Q: What does LC-ωPBE-D3(BJ)/SMD//B3LYP-D4 give for Si nitride Si-N scission by NH$_{3}$ (Si(NH$_{2}$)$_{3}$-N(SiH$_{3}$)$_{2}$ cluster, aqueous phase) (with 3 extra explicit water molecules and 1 M etchant, via an associative route) (remark: this method missed its lab check; in ωB97M-V/SMD it lies below a neighboring minimum, so is no barrier from that side)?
A: The Gibbs free energy of TS2 (Si–N bond formation) relative to the separated reactants at 25 °C is 65.3 kJ mol⁻¹.

Task: estimate the ωB97M-V/C-PCM//B3LYP-D4 result for the aqueous cleavage of the Si-O bond of Si(CH2Cl)(OH)2-OSiH3 (a cluster model of a low-k film or a silane's monolayer) by HF with H3O⁺ (3 additional explicit water molecules, 1 M preassociated etchant, associative pathway) (remark: this method missed its lab check; in ωB97M-V/SMD it lies below a neighboring minimum, so is no barrier from that side).
Answer: Gibbs free energy of the second transition state (H transfer) relative to the separated reactants at 25 °C 39.1 kJ mol⁻¹

Task: estimate the LC-ωPBE-D3(BJ)/SMD//B3LYP-D4 result for the aqueous cleavage of the Si-O bond of Si(OSiH3)F2-OSiH3 (a cluster model of SiO2) by HF with H3PO4 (3 further explicit waters, etchant at 1 mol/L, its parts already together, associative path) (remark: this method missed its lab check; in ωB97M-V/SMD it lies below a neighboring minimum, so is no barrier from that side).
Answer: Gibbs free energy of the second transition state (H transfer) relative to the separated reactants at 25 °C 32.0 kJ mol⁻¹

Task: estimate the ωB97M-V/C-PCM//B3LYP-D4 result for the aqueous cleavage of the Si-N bond of Si(NH2)3-N(CH3)2 (a cluster model of SiCN) by F⁻ (3 further explicit waters, etchant at 1 mol/L, associative path) (remark: this method missed its lab check; in ωB97M-V/SMD it lies below a neighboring minimum, so is no barrier from that side).
Answer: Gibbs free energy of the second transition state (H transfer) relative to the separated reactants at 25 °C 58.7 kJ mol⁻¹

Task: estimate the LC-ωPBE-D3(BJ)/SMD//B3LYP-D4 result for Ge–H bond cleavage in the germanium cluster model Ge(GeH$_{3}$)$_{2}$F-H by OH⁻ in aqueous solution (with 3 extra explicit water molecules and 1 M etchant, via an associative route) (remark: this method missed its lab check; no saddle was found, so a constrained structure stands in for it).
Answer: ΔG of TS2 vs. separated reactants (Ge–H cleavage, 25 °C) 103.3 kJ mol⁻¹

Q: What does LC-ωPBE-D3(BJ)/SMD//B3LYP-D4 give for the hydrolytic cleavage of the Si-Si bond of SiH(SiH$_{3}$)$_{2}$-SiH$_{3}$ in liquid water (cluster model for Si) (model with 3 extra explicit waters, reacting directly in pure water without forming an adduct) (remark: this method missed its lab check; in ωB97M-V/SMD it lies below a neighboring minimum, so is no barrier from that side)?
A: The relative Gibbs energy of TS2 (2 H transfers, 25 °C, separated reactants = 0) is 138.9 kJ mol⁻¹.

Q: What does ωB97M-V/C-PCM//B3LYP-D4 give for the aqueous cleavage of the Si-O bond of Si(OH)2(O⁻)-OSiH3 (a cluster model of SiO2 in an alkali) by water (helped by H3PO4) (with 3 extra explicit water molecules and 1 M etchant, via an associative route) (remark: this method missed its lab check; in ωB97M-V/SMD it lies below a neighboring minimum, so is no barrier from that side)?
A: The Gibbs free energy of the second transition state (H transfer) relative to the separated reactants at 25 °C is -26.6 kJ mol⁻¹ and the Gibbs free energy of TS3 (H transfer) relative to the separated reactants at 25 °C is -25.0 kJ mol⁻¹.

Q: What does ωB97M-V/C-PCM//B3LYP-D4 give for the rupture of the Si–N linkage of Si(OH)$_{3}$–NH$_{2}$ (a molecular model of silicon nitride) on reaction with the F⁻ ion in water (no further explicit waters, etchant at 1 mol/L, associative path) (remark: this method missed its lab check; in ωB97M-V/SMD it lies below a neighboring minimum, so is no barrier from that side; with so few waters the separated reactants lie too high, so the etchant seems too reactive)?
A: The ΔG of TS2 vs. separated reactants (Si–N cleavage, 25 °C) is -4.8 kJ mol⁻¹.

Task: estimate the r²SCAN-D4/SMD//B3LYP-D4 result for the H3O⁺-promoted hydrolysis of the Si–N bond of the Si3N4 model cluster Si(NH2)3-NHSi(OH)3 in water (explicit solvation by 3 further H2O, 1 mol dm⁻³ etchant, by an associative mechanism) (remark: this method missed its lab check; in ωB97M-V/SMD it lies below a neighboring minimum, so is no barrier from that side).
Answer: Gibbs free energy of the second transition state (H transfer) relative to the separated reactants at 25 °C -22.0 kJ mol⁻¹

Task: estimate the ωB97M-V/C-PCM//B3LYP-D4 result for the aqueous-phase reaction SiH(GeH$_{3}$)(SiH$_{3}$)-SiH$_{3}$ + F⁻ (Si–Si cleavage, SiGe cluster model) (with 3 extra explicit water molecules and 1 M etchant, via an associative route) (remark: this method missed its lab check; no saddle was found, so a constrained structure stands in for it).
Answer: G(TS2) − G(separated reactants) for the Si–Si bond-breaking step at 25 °C 103.4 kJ mol⁻¹

Task: estimate the PBE0-D3(BJ)/SMD//B3LYP-D4 result for the aqueous cleavage of the Si-N bond of Si(NH2)2-NH in the ring Si(NH2)2NH(SiH2NH) (a cluster model of silicon nitride) by HF with H3O⁺ (3 additional explicit water molecules, 1 M preassociated etchant, associative pathway) (remark: this method missed its lab check; in ωB97M-V/SMD it lies below a neighboring minimum, so is no barrier from that side).
Answer: Gibbs free energy of the second transition state (H transfer) relative to the separated reactants at 25 °C -70.7 kJ mol⁻¹

Task: estimate the ωB97M-V/C-PCM//B3LYP-D4 result for the aqueous cleavage of the Si-O bond of Si(OSiH3)2(CH3)-OSiH3 (a cluster model of a low-k organosilicate) by water (helped by NH4⁺) (with 3 extra explicit water molecules and 1 M etchant, via an associative route) (remark: this method missed its lab check; in ωB97M-V/SMD it lies below a neighboring minimum, so is no barrier from that side).
Answer: free-energy change from the separated reactants to the second transition state (Si–O bond scission accompanied by hydrogen transfer) at 25 °C 118.6 kJ mol⁻¹